iron(II) oxide (FeO) [P6_3/mmc]
functional: DFT-PBEsol
density of states within about 0.2 eV of the Fermi level: 0.514 states/eV per atom
mean Fermi velocity: 2.171 10⁵ m/s
spin polarisation near the Fermi level: -95.18 %